* calcite-type InBO3 (R-3c), neutral B vacancy, 40-atom cell, from the pure elements: r2SCAN meta-GGA E_form 11.13 eV
* S1 Se1 Sn1 (P3m1), neutral Se vacancy (V_Se) (site 1 of 3), 36-atom supercell, referenced to the pure elements: PBE+D3(BJ) E_form 1.29 eV
* hexagonal close-packed osmium, neutral vacancy (V_Os), +1.5% biaxial (0001) strain, 36-atom supercell, elemental reference states: DFT (PBEsol) E_form 3.61 eV
* Al1 Ga1 P2 (R3m), neutral Al vacancy (V_Al), 28-atom supercell, referenced to the pure elements: PET-OMat-S+D3(BJ) (machine-learned potential) E_form 2.96 eV